amorphous gallium zinc oxide with an atomic Ga:Zn ratio of 5:1, O atom (bonded to 2 Ga and 1 Zn; 3.08 Å from the defect) at an O vacancy holding one H (charge +1; as H on metal; the missing O was bonded to 3 Ga; nearest metals Ga at 1.7 Å, Ga at 2.3 Å, Ga at 2.5 Å, Ga at 2.9 Å and Ga at 3.3 Å)
functional: r²SCAN
remark: not checked against measurements; a learned potential made the glass; without the cell's charged background, about 0.2 eV higher per unit of positive charge; with the core hole its sign may differ
initial-state O 1s core-level shift (CLS) from the mean O binding energy in the defect-free film: -0.17 eV
initial-state chemical shift of the O 1s XPS binding energy from the same atom's defect-free value: 0.08 eV

monoclinic HfO2 (P21/c), F on O's site next to Si on Hf's site, charge 0, spin 1/2, on the O site with 3 Hf at a mean 2.08 Å, about C1 symmetry, nucleus: O with 3 Hf at 2.09 to 2.16 Å, 2.49 Å from the atom with the most spin
functional: HSE
¹⁷O isotropic hyperfine coupling constant: -32.5 MHz
electron–nuclear dipolar coupling constant T for ¹⁷O (A∥ = A_iso + 2T): -4.74 MHz
Voronoi spin population of the atom: 0.044 electrons
net s-electron spin within the atom's projector augmented-wave sphere: 0.004 electrons
atomic p spin population ρp (PAW sphere): 0.021 electrons

bare Ge(100), with buckled dimers (p(2×2)), reaction WF5* → WF4* + F* (further dissociation; following WF6 → WF5* + F*; the grafted W is bonded to one Ge of the surface), 1.28 nm² cell
functional: transition-state theory on r2SCAN+rVV10
remark: not checked against measurements
log10 of the rate constant in s⁻¹ at 100 °C: 4.6
log10 of the rate constant in s⁻¹ at 200 °C: 6.3
log10 of the rate constant in s⁻¹ at 300 °C: 7.4
log10 of the rate constant in s⁻¹ at 400 °C: 8.2

reaction Hf(HCl)Cp2NCl* → HfCp2NCl* + HCl* on Hf/N-terminated HfN(100)
functional: rev-vdW-DF2
remark: a reactant or product has no intact minimum
stretched Hf-Cl bond length in the TS geometry (bond breaking): 3.46 Å
imaginary frequency of the transition state (magnitude, rigid slab): 24 cm^-1
Bader charge on the adsorbate in the transition state (net): -1.32 e
ZPE(TS) − ZPE(reactant state): 0.00 eV

Si32C16O48H32 model of organosilicate glass (SiCOH) in which one bridge in four is CH2, reaction Si-O + CH3OH → Si-OCH3 + H-O of one molecule with one Si-O bond, mean over 3 typical bonds
functional: r2SCAN+rVV10
remark: barely checked against measurements; the glass is a bond-switching model; probably about 0.2 eV too low, to judge by coupled cluster on molecules; a higher saddle may lie on the way; at some sites a higher saddle may lie on the way
ETS (vs. free gas + empty glass): 1.74 eV
activation energy Ea from the lowest-energy pre-reaction state at the bond: 2.37 eV

MoS2 (4 layers, stacking order AbA CaC BcB CbC), sites lettered from the bottom, anions in capitals
functional: optB86b-vdW
remark: not checked against measurements; this method probably binds layers somewhat too strongly
interlayer binding energy Eb per interface: 25.26 meV Å⁻²

monolayer ZrSSe on monolayer GaSe, S-Zr-Se from the bottom, in AbbA AcB stacking, sites lettered from the bottom, anions in capitals, strained to a common lattice
functional: optB86b-vdW
remark: not checked against measurements
dipole potential step (upper vacuum relative to lower vacuum): -195.4 mV

monoclinic ZrO2 (P21/c), As substitutional on O, on the O site with 3 Zr neighbours at a mean 2.09 Å, net spin 1 μB at charge +2 and 0 μB at charge +1
functional: DD-r2SCAN
remark: it has rearranged away from the named sites; one charge is never the lowest (negative U)
(1+/2+) defect level above the top of the valence band: 3.13 eV
(1+/2+) defect level below the bottom of the conduction band: 2.88 eV

ZB GaAs, B–Ga defect pair (B_Ga–Ga_As), in its lowest form at each charge
functional: r²SCAN
lowest principal elastic dipole moment at charge -1 and EF = Ev (positive sign: defect expands the lattice): -12.0 eV
second-largest principal value of the elastic dipole tensor Pij at q = -1 with the Fermi level at the valence band edge (positive sign for expansion): -6.6 eV
highest principal component of the elastic dipole tensor, P_max (charge state -1, Fermi level at the valence band maximum, positive for expansion of the host): -5.6 eV

(101) face of low cristobalite (SiO2) bearing 4.9 F atoms per nm², etch step (*O)3SiF + H(g) → (*O)2SiF• + *OH (H• breaking the Si-O back bond, from the O side), 1.63 nm² cell
functional: RPBE//r2SCAN+rVV10
remark: not checked against measurements
E_ads of the reactant (negative if bound): 0.08 eV
E_rxn (product minus isolated reactants): 0.95 eV
product energy relative to the separated reactants at the best site found: 0.62 eV

post-reactive complex in the gas-phase abstraction reaction of O atoms with Al(C2H5)3 to give Al(CH3CH)(C2H5)2 and OH, triplet
functional: ωB97X-D3(BJ)
entropy relative to the separated reactants at 298 K and 1 bar: -91.6 J/(mol K)
Al···O separation in the additional bonding contact between the reactants: 1.72 Å
Mayer bond index of the additional Al–O bond joining the two reactants: 1.16
Hirshfeld group charge Q of the atoms originating from the first reactant: 0.42 e
fragment spin population of reactant 1: 1.97

4H-SiC, defect pair of a Cl substitutional on C and a vanadium substitutional on Si, 4H polytype, charge 0, spin 1, on the quasi-cubic site of C and the quasi-cubic site of Si, about Cs symmetry, nucleus: Cl with 2 Si at 2.23 to 2.24 Å and 1 V at 2.35 Å, part of the defect, 2.35 Å from the atom with the most spin
functional: HSE
CQ(³⁵Cl): 20.6 MHz
EFG asymmetry parameter η: 0.55
Voronoi spin population of the atom: 0.030 electrons
net s-electron spin within the atom's projector augmented-wave sphere: -0.001 electrons
atomic p spin population ρp (PAW sphere): -0.011 electrons
d-orbital spin population in the atom's PAW sphere: 0.012 electrons

gaseous Ge(SiH3)4, name: tetrakis(silyl)germane
functional: binary-encounter-Bethe (BEB) theory on G0W0 levels//ωB97X-D3(BJ)
remark: this method missed its lab check
total electron ionization (EI) cross-section maximum: 23.1 Å²

single Zn adatom on the Cu(110) surface
functional: transition-state theory on RPBE with r2SCAN+rVV10's prefactor
remark: the same calculation in r2SCAN+rVV10 missed its lab check on barriers
surface-diffusion hop rate per path, second-lowest-barrier direction, 25 °C: 46000 s⁻¹
surface-diffusion hop rate per path, second-lowest-barrier direction, 100 °C: 1.9e+06 s⁻¹
surface-diffusion hop rate per path, second-lowest-barrier direction, 250 °C: 1.4e+08 s⁻¹
surface-diffusion hop rate per path, second-lowest-barrier direction, 400 °C: 1.4e+09 s⁻¹

WF6/β-Si3N4(0001) with 6.0 Cl nm⁻² and 6.0 NH nm⁻², coverage 0.67 per nm², intact
functional: rev-vdW-DF2//r2SCAN+rVV10
remark: not checked against measurements; at best metastable, as a reacted form is lower in r2SCAN+rVV10
E_slab+ads − E_slab − E_ads,free: -0.18 eV

cubic C (Fd-3m), O substituting for C at the Lomer dislocation, Burgers vector 1/2⟨110⟩, line along ⟨110⟩, glide plane (001), core structure: 5/7 ring, one defect per 10.1 Å of line
functional: r²SCAN
remark: not checked against measurements; the crystal between the cell's cores is strongly sheared
charge transition level ε(+1/0) at the dislocation core, relative to the bulk VBM: 0.40 eV
charge transition level ε(0/-1) at the dislocation core, relative to the bulk VBM: 2.70 eV
charge transition level ε(-1/-2) at the dislocation core, relative to the bulk VBM: 3.40 eV
ε(+1/0) − E_VBM in the bulk: 1.48 eV
ε(0/-1) − E_VBM in the bulk: 3.55 eV